Simulation summary

rutile germanium oxide, Y_{Ge} center, charge +1, S = 1, approximately C2v symmetry by DD-PBE0 on HSE06 geometries -> summed spin population Σρ(Ge) -0.04 electrons, summed spin population Σρ(O) 2.05 electrons, summed spin population Σρ(Y) -0.01 electrons
V_O defect in the interface region of Al2SiO5 on GaN(0001), depth 2.6 Å in a-Al2SiO5 from interface 1 with the Ga face (0001) of GaN, site with 2 Si neighbours, E_F = E_V(GaN), referenced to isolated O2 molecules by HISS (remark: one site in one model; a nearby site is lower; a lower state of another sort isn't counted; not checked against measurements) -> defect formation energy E_f for q = 0 6.00 eV
SiCl3N(C(CH3)(NCH3))(CH3) adsorbed on Ni/Si-terminated NiSi(010) (axes b < a < c) by RPBE//rev-vdW-DF2 (remark: the same calculation in rev-vdW-DF2 missed its lab check; a lower, chelated state may have been missed; may include a sideways shift of the top layer, which this method favours) -> ΔE_form against gas-phase CH4, NH3, SiH4, HCl and H2 2.97 eV
C-type scandium(III) oxide, substitutional vanadium impurity at the Sc site, at the 24d position, 6 × O at ⟨d⟩ = 2.12 Å by HSE06 (remark: this method missed its lab check on levels) -> zero-phonon transition energy for electron capture by the q = +1 defect 3.11 eV, d_FC (electron capture, initial charge state +1) 1.21 eV, mean energy of the phonons coupled to electron capture by a center of charge +1 79 meV, lower-bound estimate of the Huang–Rhys parameter S for electron trapping in charge state +1 15.4, classical energy barrier to non-radiative electron capture by the defect in charge state +1 0.75 eV, emission maximum assuming radiative electron capture by a center of charge +1 1.90 eV
reaction Co(iPr-amd)2(g) + 2 SiH3CH3(g) → CoSi2(s) + 2 HiPr-amd(g) + C2H4(g) + 3 H2(g), HiPr-amd: N,N'-diisopropylacetamidine, iPr-amd: N,N'-diisopropylacetamidinate by ωB97M(2) with measured sublimation enthalpies and rev-vdW-DF2's formation energy of the solid (remark: the same calculation in ωB97M-V missed its lab check) -> enthalpy change of the reaction at 298 K -0.92 eV
H at the coincidence interface of Ru(0001) with O-terminated α-quartz SiO2(0001), one solute atom per 0.82 nm², matched at 13:4 surface cells, rotated by 13.9°, SiO2 strained by -0.9% and -0.9% by PBEsol (remark: not checked against measurements; an idealized interface, with no sites tried inside the SiO2; includes a shift of the silica, which depends on the coverage) -> min E_seg vs. interstitial solute in bulk Ru (E_seg < 0: segregation favored) -1.22 eV
wurtzite AlN:O with 6.25% anion-site substitution and 2.08% of cation sites vacant for charge compensation, (0001) film at +3% biaxial strain, Al47N45O3 cell, uniform polarization reversal through the layered hexagonal structure by r2SCAN+rVV10 (remark: this method missed its lab check; real films switch at far lower fields) -> forward intrinsic coercive field (maximum-slope estimate from the switching path) 23.6 MV/cm, E_c,int from the path's maximum slope, backward direction 23.6 MV/cm
zinc-blende GaAs (space group F-43m), Sn on Ga's site next to a vacancy of Ga, in its lowest form at each charge by HSE06 -> change in defect formation energy at -1.5% volumetric strain under hydrostatic deformation, charge state 0 -24 meV, change in defect formation energy at +1.5% volumetric strain under hydrostatic deformation, charge state 0 1 meV, formation energy relative to the unstrained crystal at -2% biaxial strain in the (001) plane, most stable orientation, defect charge 0 -174 meV, formation energy relative to the unstrained crystal at +2% biaxial strain in the (001) plane, most stable orientation, defect charge 0 -80 meV, change in defect formation energy at -1% strain under uniaxial stress along [110] for charge state 0, most favorable orientation -42 meV, change in defect formation energy at +1% strain under uniaxial stress along [110] for charge state 0, most favorable orientation -33 meV
OH-terminated α-cristobalite SiO2(101) with 4.9 single Si-OH groups per nm², band of the O-H stretch of weakly hydrogen-bonded OH bonded to Si (one mode per cell) at the reacting site before the step O-SiH3* + H2O → O-SiH2(OH)* + H2 (earlier: SiH3(NiPr2) binds at O-H and loses NiPr2 as HNiPr2), lateral cell size 1.6 nm² by PBEsol (remark: not checked against measurements; rough, from few k-points) -> IR intensity per cell summed over both in-plane directions 440 km/mol
beta-Si3N4 (space group P63/m), Cd on Si's site, charge -1, spin 1/2, about Cs symmetry, nucleus: Si with 4 N at 1.73 to 1.74 Å, 3.3 Å from the atom with the most spin, mean of 2 alike by HSE06 (remark: the isotropic part lacks core polarization) -> A_iso(²⁹Si) 2.59 MHz, ²⁹Si anisotropic hyperfine parameter b (with A∥ = a + 2b) -0.47 MHz
single Ir atom adsorbed on Pd(111) by transition-state theory on RPBE with PBEsol's prefactor (remark: the same calculation in r2SCAN+rVV10 missed its lab check on barriers; the slab's magnetism may be an artefact) -> adatom hop rate per path along the easy diffusion direction at 25 °C 3.3e+10 s⁻¹, adatom hop rate per path along the easy diffusion direction at 100 °C 7.7e+10 s⁻¹
reaction Si2H6* + Cl* → SiH3SiH2* + HCl* on Si-terminated IrSi(011) (axes b < a < c) precovered with 8.9 Cl per nm², simulation cell of 1.57 nm² in the surface plane by r2SCAN+rVV10//rev-vdW-DF2 (remark: the same calculation in rev-vdW-DF2 missed its lab check on clean surfaces' barriers) -> barrier height from the separately adsorbed reactants 1.44 eV, E_a of the reverse step, with the products adsorbed apart as the reference 2.52 eV
dimerized Si(100)-(2×1) with one terminal Si-H bond per dimer atom, etch step (*Si)2(*SiH)Si• + Cl2(g) → (*Si)2(*SiH)SiCl + Cl(g) (the dangling bond taking Cl from Cl2), periodic slab with a lateral area of 1.18 nm² by rev-vdW-DF2//r2SCAN+rVV10 (remark: not checked against measurements; without the halogen atom's spin-orbit coupling) -> reactant adsorption energy (negative if bound) -0.34 eV
amorphous InGaZnO4 with 6.9 OH per nm², band of the scissor of SiH2 bonded to N and O (one mode per cell) at the reacting site before the step O-SiH2(NHtBu)* + H2O → O-SiH2(OH)* + tBuNH2 (earlier: SiH2(NHtBu)2 binds at O-H and loses NHtBu as tBuNH2), 1.2 nm² cell by rev-vdW-DF2 (remark: such values missed their lab check in r2SCAN+rVV10; one small patch, and a learned potential made the glass) -> harmonic vibrational wavenumber ν̃ 920 cm-1
Ge(111), with one H on each top Ge atom, recoil ejection of H from the surface, kick along the outward normal to the H atom, which has 1 H-Ge bond to the surface and is outermost, 1.25 nm² cell at 0 K by HSE06 on r2SCAN geometries (remark: the same calculation in r2SCAN missed its lab check on differences between elements' cohesive energies) -> frozen-geometry removal energy E_rem of neutral H 3.15 eV
dissociation of adsorbed PH2 into adsorbed PH and H on Mo/Si-terminated tetragonal MoSi2(110) by rev-vdW-DF2 (remark: this method missed its lab check; the saddle is mainly another motion than the bond's breaking) -> activation energy from the adsorbed reactant 0.61 eV
monoclinic gallia, C_{O}-Li_{i} associate, charge 0, spin 1/2, on the O site with 4 Ga at a mean 2.01 Å, about C1 symmetry, nucleus: O with 3 Ga at 1.84 to 1.96 Å, 3.03 Å from the atom with the most spin by PBEsol on HSE06 geometries (remark: this charge is never the stable one) -> isotropic hyperfine parameter a for ¹⁷O -19.2 MHz, anisotropic part b of the ¹⁷O hyperfine interaction (A∥ = a_iso + 2b) -5.12 MHz, electric quadrupole interaction constant eQV_zz/h of O-17 6.65 MHz, integrated spin magnetization in the atom's Voronoi volume 0.032 electrons
non-crystalline Ga-Zn oxide of metal composition Ga:Zn = 5:1, O atom (bonded to 3 Ga; 2.90 Å from the defect) at an O vacancy (charge +2; the missing O was bonded to 3 Ga; nearest metals Ga at 1.9 Å, Ga at 2.6 Å, Ga at 2.8 Å, Ga at 3.0 Å and Ga at 3.0 Å) by r2SCAN (remark: such values missed their lab check; a learned potential made the glass; includes a lasting rearrangement of the glass) -> ¹⁷O quadrupole coupling C_Q (eQV_zz/h) 5.85 MHz, quadrupolar asymmetry parameter η_Q 0.28
clean (010) facet of α-MoO3, ligand transfer O* + CH3COCl → O-CO(CH3)* + Cl*, which hands Cl to a top Mo atom (originally bonded to 6 O), lateral cell area of 1.29 nm² by r2SCAN+rVV10 (remark: the slab may be too thin) -> ZPE correction to the activation energy from the adsorbed state -0.02 eV, zero-point contribution to the energy of the transition state above the separated reactants 0.01 eV, change in zero-point energy on adsorption, before reaction 0.03 eV, zero-point correction to ΔE_r, infinitely separated reactants to product 0.06 eV
bulk InSb (F-43m) in which 3.12% of the indium sites are occupied by calcium (impurity density 4.5×10²⁰ cm⁻³), periodic doping, neutral charge state, lattice vectors held at pristine r2SCAN+rVV10 values, SOC off by r2SCAN (remark: not checked against measurements) -> carrier group velocity at the Fermi surface divided by that of the pristine host band, corrected for the array's zone folding 0.87, band-unfolding weight on the Fermi surface 90 %, Ca band character at E_F 1.7 %, replaced-atom character of the undoped band at the Fermi surface 0.7 %
zircon-type ZrSiO4, C_{Si} center by HSE06 (remark: this charge state isn't settled) -> shortest C–O bond length, q = +2 1.25 Å, carbon displacement from the lattice site in the +2 charge state 0.52 Å, shortest C–O bond length, q = +1 1.28 Å, carbon displacement from the lattice site in the +1 charge state 0.61 Å, shortest C–O bond length, q = -2 1.40 Å, carbon displacement from the lattice site in the -2 charge state 1.25 Å
rutile TiO2 supercell (16 formula units) with 1 C substituting for Ti, stress-free, space group Cm, the ideal rutile cell's axes a ≤ b by LDA (remark: not checked against measurements; the cell is polar, so this may be a frozen ferroelectric's response; undoped rutile TiO2 comes out much too soft; includes local shifts around the defects) -> polarization P from ionic displacements and formal charges 23.2 μC/cm2
regular Hf–O bond, near-interface, HfO2 on InAs(001) with In termination, 3.2 Å into the amorphous HfO2 from interface 1, the upper cation-terminated (001) face of InAs against HfO2, total charge 0, reaction: among the atoms of Hf-O + H2, a step that breaks In-O, In-O, O-Hf, O-Hf, Hf-O and H-H and forms In-O, In-H, O-Hf, O-H, O-Hf, Hf-O and Hf-O by r2SCAN+rVV10 (remark: one path at one site in one model; not checked against measurements) -> reaction energy 0.32 eV
clean, dimerized Si0.5Ge0.5(100) with p(2x2) dimer buckling, Cl atom (in BCl2; bonded to B; one of 2 alike) of reacted BCl3 (split into BCl2 (on Ge) and Cl (on Si)), θ = 0.82 nm⁻² by PBEsol ΔSCF on r2SCAN+rVV10 geometries (remark: its lab check passed, but had no case like this; one random arrangement of the alloy; other products may be lower) -> Cl 2p3/2 core ionization energy (relative to the vacuum level of the surface with no adsorbate, calibrated using one experimental peak) 204.91 eV